Simulation summary

Formula, System, Functional, Remark, Arrhenius E_des for intact molecular desorption at 250 °C [eV], log10 k_des (k_des in s⁻¹) for desorption of the intact molecule at 150 °C, log10 k_des (k_des in s⁻¹) for desorption of the intact molecule at 250 °C, log10 k_des (k_des in s⁻¹) for desorption of the intact molecule at 350 °C, log10 k_des (k_des in s⁻¹) for desorption of the intact molecule at 450 °C
"methylated amorphous SiO2 (a model of SiOCH), with 2.8 Si-CH3 and 1.4 OH per nm²", "(1,3-cyclohexadiene)(p-cymene)ruthenium adsorbed, 1.45 nm² cell", transition-state theory on ωB97M-V//r2SCAN+rVV10, not checked against measurements; one patch of a glass that a learned potential made; the slab may have a lower form, 0.96, 7.6, 9.8, 11.3, 12.3